Calculated properties

Compound & Space group & Functional & Effective mass of electrons along the crystallographic c axis [mₑ] \\
\hline
Pb2UO5 & C2/c & DFT (r2SCAN) & 14 \\